First-principles data

LiSrBO3 (P21/c), La dopant on a Sr site (LaSr), 1 out of 4; HSE06; calculated width of the largest electronic gap close to EF 4.253 eV; calculated occupied-unoccupied gap 1.491 eV; net magnetic moment of the simulation cell (spin only) 1 Bohr magnetons; largest on-site spin moment 0.175 Bohr magnetons; vs lab value: LiSrBO3 (P21/c): optical gap = 5.81 eV (powder, sol-gel phosphor host, Gd-doped samples studied, diffuse reflectance)
β-ZnC2O4, Ag dopant on a Zn site (AgZn), 1 out of 4; r2SCAN+D3(BJ); calculated width of the largest electronic gap close to EF 2.226 eV; calculated occupied-unoccupied gap 0.484 eV
ScAl2Si2 (P-3m1), (0001) surface, 12.3 Å film; r2SCAN; work function 4.18 eV
Ti2Nb3Ge3 (P63/mcm), Sc dopant on a Ti site (ScTi), 1 out of 8; PBEsol (remark: doubtful: the cells may differ in a second way, such as a distortion that only some of them made, so their differences needn't come from the stated change); density of states within about 0.4 eV of the Fermi energy 0.854 states/eV per atom
Ta4NiPt3Si4 (P-43m); SCAN (remark: doubtful: it includes the strain energy of another functional's geometry); ΔE_mix vs. F-43m TaPtSi and F-43m TaNiSi -28.49 meV/atom
RbLiSnF6 (P312); PBEsol; electron effective mass m* 0.78 m0
Ca2AgN (Cmcm), neutral Ag interstitial (Ag_{i}), 32-atom supercell, elemental reference states; PET-MAD-S 1.6 (machine-learned potential); formation energy E_f 0.29 eV
YGaAl2 (P4/mmm), Tl dopant on an Al site (TlAl), 1 out of 16; PBEsol; density of states within about 0.4 eV of the Fermi energy 0.347 states/eV per atom
La2ScPt3Si4 (P-4m2), neutral Sc antisite on the Pt site (ScPt) (5-fold site), 30-atom supercell, elemental reference states; PBEsol; formation energy E_f 2.88 eV
Ti4InGa (C2/m); HSE06 (remark: doubtful: it includes the strain energy of another functional's geometry); formation energy per atom -0.28 eV per atom
Ca2BiSb (R3m); vdW-DF3-opt2; density of states within about 0.4 eV of the Fermi energy 0.236 states/eV per atom
KSn2Se2S2 (P1); PET-MAD-S 1.6 (machine-learned potential); transverse elastic wave velocity in the polycrystal 1.494 km/s; Debye temperature from elastic constants 157.1 K